Simulation summary

Q: What does r2SCAN give for Pt3TiNi2Al9 (R3)?
A: The electronic density of states near the Fermi level (within about 0.4 eV) is 0.393 states/eV per atom and the enthalpy of mixing ΔH_mix from the P3m1 end members PtNiAl3 and PtTiAl3 is 69.52 meV/atom.

Q: What does HISS+SOC give for CdHg2S3(100) (I-4m2) (t_film = 6.2 Å)?
A: The theoretical band gap Eg is 2.3 eV.

Q: What does PBEsol+DMFT give for F substituting for O in Ba2Mn2As2O (C2/m) (1 in 4)?
A: The largest local d moment surviving at long times in the paramagnet is 4.687 Bohr magnetons and the maximum instantaneous local moment of a d shell is 4.723 Bohr magnetons.

Q: What does optB88-vdW give for the (11-20) surface of LuAgSn (P63mc) (9.2 Å film)?
A: The electronic density of states near the Fermi level (within about 0.2 eV) is 0.271 states/eV per atom.

Task: estimate the PET-MAD-S 1.6 (machine-learned potential) result for a neutral La vacancy in LaTa2Ir2 (I4/mmm) (25-atom cell, from the pure elements).
Answer: E_f 4.5 eV

Q: What does PBEsol give for the (11-20) surface of AgCu3 (R-3m) (6.6 Å film)?
A: The surface energy γ is 1.4 J m-2.

Q: What does LAK give for MgYIr4 (F-43m)?
A: The E_form is -0.6 eV per atom.

Task: estimate the PBEsol+DMFT result for YHfCo4 (F-43m).
Answer: largest local d moment surviving at long times in the paramagnet 0.320 Bohr magnetons and maximum instantaneous local moment of a d shell 1.498 Bohr magnetons

Q: What does PBEsol give for PtPdTeSe3 (Pc)?
A: The electronic density of states near the Fermi level (within about 0.4 eV) is 0.311 states/eV per atom.

Task: estimate the sX-LDA result for ordered In0.2Al0.8P0.6Sb0.4(11-20) (R3m) (t_film = 6.2 Å).
Answer: theoretical minimum direct band gap 0.547 eV

Task: estimate the PBEsol result for ordered In0.2Al0.8Sb(100) (I-4) (t_film = 4.9 Å) (remark: doubtful: the gap is so narrow that the bands may be crossed or inverted).
Answer: theoretical minimum direct band gap 0.183 eV

Q: What does r²SCAN+D3(BJ)-ATM give for In substituting for Ge in MgLa2GeO6 (R-3) (1 in 4)?
A: The theoretical maximum bandgap in the neighbourhood of the Fermi energy is 4.815 eV and the theoretical highest occupied to lowest unoccupied eigenvalue gap is 0.000 eV.

Task: estimate the PET-MAD-S 1.6 (machine-learned potential) result for Li3TeF (Pm-3m).
Answer: GH 32.66 GPa, Young's modulus (Voigt–Reuss–Hill average) 77.27 GPa, elastic tensor component C11 81.94 GPa, elastic tensor component C12 19.98 GPa, elastic tensor component C44 33.82 GPa and ν_VRH 0.183

Task: estimate the SevenNet-l3i5 (machine-learned potential) result for the point defect Hg_Cd (site 4 of 4) in ordered Mg0.2Cd0.8S0.6Se0.4 (Cm) (1/16 substitution).
Answer: substitutional energy 1.0 eV

Task: estimate the MACE-MPA-0 (machine-learned potential) result for V3Mo3Al(100) (P-1) (t_film = 10.2 Å).
Answer: surface energy γ 2.6 J m-2

Q: What does PBEsol+D3(BJ) give for a neutral Cu interstitial in CsKMg2Sb2 (P4mm) (24-atom cell, from the pure elements) (remark: doubtful: it includes the strain energy of another functional's geometry)?
A: The E_f is 2.4 eV.